Calculated properties

HSE06 predicts that Os_Al in α-aluminum oxide (M_tot = 2 μ_B at q = +1, M_tot = 1 μ_B at q = 0) (remark: from an extrapolated curve; such barriers missed their lab check, and real ones can be far lower) has a hole capture barrier Eb (classical, CCD, initial charge state q = 0) of 1.53 eV.
HISS predicts that hydrogen interstitial (H_i) in amorphous In-Zn oxide with In:Zn = 2:1 (EF at the CBM, referenced to ½H2) (remark: a learned potential made the glass; not checked against measurements) has a standard deviation over samples of the lowest formation energy among all sites, charge +1 of 0.21 eV and a sample-to-sample standard deviation of the defect formation energy at the lowest-energy site (q = -1, only hydride configurations counted at q = -1) of 0.25 eV.